Calculated properties

Ti₂CrMoAl₁₂ (P4/mmm, No. 123), +2.25% uniaxial strain parallel to [100] by revPBE → D(E) averaged from about 0.4 eV below to about 0.4 eV above E_F 0.389 states/eV per atom, spin polarization near the Fermi level -4.78 %, largest single-site spin moment (m_max) 2.033 μ_B
Mo₂S₃Se (Pmm2, No. 25) by GFN1-xTB (tight binding) (remark: doubtful: it relaxed to a cell whose proportions differ from the given one's by over 8%) → average volume per atom 18.5 Å³/atom
Ru3Pt (Imm2) by PBEsol+SOC → D(E) averaged from about 0.2 eV below to about 0.2 eV above E_F 1.061 states/eV per atom, ⟨v_F⟩ 3.789 10⁵ m/s
Ti2VPt (Fm-3m) by DFT (PBEsol) → B_0 184 GPa
SnGe₂SiO₈ (P3, No. 143) by HSE06@PBE → calculated energy gap 4.77 eV
AuSrH₃ (Pm3̄m, No. 221) by DFT (PBEsol) (remark: without LO-TO splitting) → top zone-centre optical mode 964 cm-1
GeSi2 (P3m1) by GFN1-xTB (tight binding) (remark: without LO-TO splitting) → top zone-centre optical mode 438 cm-1
Zr₂NbN₃ (P3̄m1, No. 164) by optB88-vdW → D(E) averaged from about 0.2 eV below to about 0.2 eV above E_F 0.367 states/eV per atom
MnZrO₃ (R3̄, No. 148), +0.8% uniaxial strain parallel to [11̄00] by DFT (PBEsol) (remark: doubtful) → electron band mass 2.37 m₀
In2AlN3 (Immm) by mBJ → hole effective mass (harmonic mean over directions) 0.623 m₀
Nb₅VN₃ (Cm, No. 8), (001) in-plane biaxial strain of -1.5% by RPBE → D(E) averaged from about 0.2 eV below to about 0.2 eV above E_F 0.435 states/eV per atom
GeCPb₆ (Cm, No. 8) by PET-OMat-S (machine-learned potential) → VRH shear modulus G 8.14 GPa, Young's modulus (Voigt–Reuss–Hill average) 22.43 GPa, Hill-averaged Poisson ratio 0.378, v_L (polycrystal) 2.155 km s⁻¹, transverse acoustic velocity v_T in polycrystalline form 0.954 km s⁻¹, Debye temperature from elastic constants 102.2 K
LiNbO3-type MgSiO₃ by DFT (PBEsol) → electron band mass 0.43 m₀
TaSbO5 (I4mm) by DFT-LDA → calculated energy gap 1.95 eV
EuH₂ (Fm3̄m, No. 225) by PET-OMat-S (machine-learned potential) → heat of formation -0.59 eV per atom
Fe₃Co₄PtPd₄ (Pmm2, No. 25), (010) in-plane biaxial strain of -2.25% by DFT (r2SCAN) → magnetic moment 1.54 μB per atom
Cd₄AgGaO₆ (P2/m, No. 10) by DFT (r2SCAN) (remark: doubtful) → D(E) averaged from about 0.4 eV below to about 0.4 eV above E_F 0.092 states/eV per atom
HgSnAsBi (R3m, No. 160) by DFT (PBE) → volumetric mass density 7.106 g/cm3, average distance from each atom to its closest neighbor 2.766 Å, unit-cell edge length a 4.583 Å, unit-cell edge length c 23.24 Å, average nearest-neighbor distance at the 4-coordinate Sn site 2.848 Å
Sc₂YGa₂N₅ (R3m, No. 160) by PET-OMat-S (machine-learned potential) → frequency of the lowest Γ-point optical mode (negative values denote imaginary frequencies) 62.74 cm-1
CrSBr, sheet by DFT (PBE) → VBM depth below vacuum 5.73 eV
CrMoN₂ (P6₃/mmc, No. 194), (0001) in-plane biaxial strain of +3.6% by DFT (PBEsol) → average volume per atom 9.3 Å³/atom
Ba₂HgZnO₄ (P4/mmm, No. 123) by MACE-MPA-0 (machine-learned potential) → heat of formation -1.87 eV per atom
Ca6MgTl (R-3m), -3% biaxial strain in the (0001) plane by DFT (r2SCAN) → calculated energy gap 0.00 eV
Ga₄Se₃S (P3m1, No. 156) by r2SCAN+D3(BJ) → heat of formation -0.71 eV per atom
MnS (Fm3̄m, No. 225) by DFT (PBE) → D(E) averaged from about 0.2 eV below to about 0.2 eV above E_F 0.531 states/eV per atom, ⟨v_F⟩ 5.424 10⁵ m/s, spin polarization near the Fermi level -6.30 %, largest single-site spin moment (m_max) 4.062 μ_B [experiment: MnS (α, Fm-3m): ordered moment = 5 μB (for Mn, low temperature, neutron diffraction)]
AlN (P6̄m2, No. 187), WC-type starting geometry by DFT (PBE) (remark: doubtful: it includes the strain energy of another functional's geometry) → energy relative to the P6̄m2 phase 363.3 meV per atom
2H-SiC, uniaxial [112̄0] strain of -1.5%, laterally clamped by SevenNet-l3i5 (machine-learned potential) → frequency of the lowest Γ-point optical mode (negative values denote imaginary frequencies) 234.5 cm-1
GeSi₅ (P3m1, No. 156) by DFT (PBE) → unit-cell edge length a 3.887 Å, unit-cell edge length c 19.27 Å, volumetric mass density 2.807 g/cm3, average distance from each atom to its closest neighbor 2.384 Å, shortest bond length from Ge to its first coordination sphere 2.398 Å, longest Ge bond length in the first coordination shell 2.442 Å
AlGa₂P₃ (I4̄m2, No. 119), (001) in-plane biaxial strain of +3% by GFN1-xTB (tight binding) → average volume per atom 22.7 Å³/atom
In₂B₃N₃As₂ (R3m, No. 160), at 4.5 gigapascals by r2SCAN+rVV10 (remark: doubtful) → D(E) averaged from about 0.2 eV below to about 0.2 eV above E_F 0.143 states/eV per atom
Cr₃InN₄ (Pm3̄m, No. 221) by DFT (PBE) (remark: not the ground state) → Hill-averaged Poisson ratio 0.254, v_L (polycrystal) 7.464 km s⁻¹, transverse acoustic velocity v_T in polycrystalline form 4.287 km s⁻¹, Debye temperature from elastic constants 652.4 K
K₂CdH₂Br₂ (P4/mmm, No. 123) by r2SCAN+D3(BJ) → average volume per atom 25.1 Å³/atom